KCsI₂O₆ (Pm), (001) biaxial strain, ε = +1.5%
functional: HSE06+BSE
binding energy of the lowest zero-momentum exciton: 0.861 eV
optical gap (lowest bright exciton): 3.509 eV
index of refraction at 589 nm (excitons included): 1.915

intermetallic Co₂Al₂Cu (R3m)
functional: PBEsol+DMFT
largest screened d-shell local moment in the paramagnetic phase: 0.506 μ_B
maximum equal-time d-shell moment: 1.484 μ_B
m*/m_band: 1.647

sodium silver scandium chloride (NaAg₂ScCl₆) (R3)
functional: DFT-PBEsol
remark: doubtful
hole effective mass mh* harmonically averaged over directions: 2.166 m0

B2S2O9 (C2), +1.5% biaxial strain in the (001) plane
functional: rev-vdW-DF2
electron band mass: 0.68 m0

C₂H₁₂Ga₂N₂ (P2₁/c)
functional: DFT (LDA)
remark: doubtful
hole effective mass mh* harmonically averaged over directions: 2.780 m0

Nb₆C₅N (P3̄1m), (0001) biaxial strain, ε = -0.5%
functional: DFT-PBEsol
density of states within about 0.4 eV of the Fermi energy: 0.429 states/eV per atom
strain energy per atom: 1.309 meV/atom
direction-averaged in-plane stress σip (positive for tension): -3.191 GPa

Ag₃SeO₃F₃ (R3)
functional: DFT-PBEsol
volume: 14.0 Å³ per atom

intermetallic NbAu₆Zn (P4/mmm)
functional: DFT-PBEsol
remark: doubtful
a: 6.884 Å
c-axis lattice parameter: 2.845 Å